First-principles data

r²SCAN predicts that an O atom (bonded to 1 In, 1 Ga and 1 Zn; 2.77 Å from the defect) at interstitial H (charge -1; as H on metal; nearest metals In at 1.8 Å, Zn at 2.1 Å, In at 2.8 Å, Ga at 3.1 Å and Zn at 3.3 Å) in melt-quenched amorphous InGaZnO$_4$ (quench rate 270 K/ps) (remark: not checked against measurements; a learned potential made the glass; usually not the lowest form at this charge; includes a lasting rearrangement of the glass; without the cell's charged background, about 0.2 eV higher per unit of positive charge; with the core hole its sign may differ) has an initial-state O 1s binding energy relative to the average for oxygen in the defect-free film of -0.33 eV and an initial-state O 1s core-level shift (CLS) from the same atom's binding energy in the pristine structure of -0.38 eV.